DFT results

Calculations on LiTaN2 in I-42d, no. 122 with HSE06 yield a single-crystal elastic constant C13 of 72.35 GPa, a single-crystal elastic constant C33 of 158.4 GPa, a single-crystal elastic constant C44 of 64.03 GPa, a Poisson's ratio (Hill) of 0.257, a longitudinal acoustic velocity (polycrystalline average) of 4.567 km/s and a polycrystalline transverse sound velocity of 2.613 km/s.